Calculated properties

* clean Si(111)-2×2 with adatoms, reaction Si2H6(g) → Si2H5* + H* (dissociative adsorption; Si2H5 goes to the Si rest atom and H to the Si adatom) at an adatom and the nearest rest atom (bare Si and bare Si), 1.54 nm² cell: r2SCAN+rVV10 Si-Si bond length of the newly formed bond in the product 2.35 Å, H–Si distance for the bond formed in the reaction, in the product 1.50 Å
* adsorbate-free Si(001)-(2×1) with one C atom immediately below the reaction site, reaction SiH4(g) → SiH3* + H* (dissociative adsorption) at the two atoms of one dimer (bare Si and bare Si), A = 2.36 nm² per surface cell: r2SCAN+rVV10 Si-Si bond length of the newly formed bond in the product 2.34 Å, H–Si distance for the bond formed in the reaction, in the product 1.49 Å